First-principles data

| formula | system | functional | remark | energy of formation from bulk rutile (P42/mnm), free HCl and free H2O at 0 K [meV per cation] | bulk transformation energy from rutile (P42/mnm) to the polymorph from which the slab was cut [meV per cation] |
|---|---|---|---|---|---|
| a free-standing (001) film of 6 cation layers cut from brookite (Pbca) TiO2 | indexed on a 9.2 × 5.4 × 5.1 Å cell, with 1 × (O replaced by 2 Cl) on each face per 50 Å² cell | one-shot HSE06 on r2SCAN+rVV10 orbitals and geometries | not checked against measurements; these methods wrongly put other TiO2 phases below rutile | 69.6 | -42.7 |